Calculated properties

* C12HNF10 (C2, no. 5): r2SCAN+rVV10 electron effective mass mn* (density of states) 0.64 m0, effective density of states for electrons at room temperature 1.3e+19 cm^-3, energy separation to the next conduction band 0.54 eV, effective hole mass 14 m0, valence band DOS mass 8.2 m0, NV (300 K) 5.9e+20 cm^-3